DFT results

| formula | space group | case | theory | hole mass (harmonic mean over directions) [m_e] |
|---|---|---|---|---|
| Ge5SiN8 | R-3m | +3% biaxial strain in the (0001) plane | r²SCAN | 0.772 |
| tetragonal zircon BiVO4 | I41/amd | - | WC | 0.858 |
| orthorhombic Si2P2O | Cmc2_1, #36 | - | PBEsol | 0.689 |
| monoclinic VTaO5 | Pm, #6 | P = 15 GPa | r²SCAN | 1.775 |